Calculated properties

Formula & Symmetry & Case & Functional & Lowest optical phonon frequency at Γ (imaginary shown as negative) [cm^-1] \\
\hline
MoNi2Al & P4/mmm & +3% shear strain between [110] and [001] & PET-OMat-S (machine-learned potential) & 151.6 \\
AsAlNP & P2221 & - & PET-OMAD-S (machine-learned potential) & -262.6 \\
ZrPdAg2 & I4/mmm & - & DFT (LDA) & 126.0 \\
hexagonal Sc$_{2}$Se & P6$_{3}$mc, hexagonal & on the lattice of Sc2S & DFT-HSE06 & 66.07 \\